Simulation summary

## an O vacancy near the interface of monoclinic HfO2(001) on amorphous SiO2, 0.2 Å into the monoclinic HfO2 from interface 1
r²SCAN results
remark: one site in one model; a metastable level in HSE06; the same calculation in HSE06 missed its lab check
+1/0 transition energy with respect to the valence-band top of monoclinic HfO2: 1.97 eV